DFT results

Q: What does r2SCAN, for its lowest face give for rock-salt CHf?
A: The specific surface energy is 1.86 J/m2 and the work function is 4.16 eV.
As measured, it has a work function of 3.4 eV.